Computed values

| Compound | Symmetry | Case | Theory | Remark | Result |
|---|---|---|---|---|---|
| Nb2Mo2CN3 | P3m1 | - | rev-vdW-DF2 | - | DOS within ~0.2 eV of E_F 0.271 states/eV per atom |
| PbSiBi2 | R3m, rhombohedral | at 2 GPa | LDA | doubtful | DOS within ~0.2 eV of E_F 0.551 states/eV per atom; ⟨v_F⟩ 10.54 10⁵ m/s |
| L10 VIr | P4/mmm, tetragonal | - | WC | - | DOS within ~0.2 eV of E_F 1.071 states/eV per atom; ⟨v_F⟩ 4.523 10⁵ m/s |
| Ag2CoAl | P4/mmm, tetragonal | at 6 GPa | r2SCAN | doubtful | DOS within ~0.2 eV of E_F 0.537 states/eV per atom |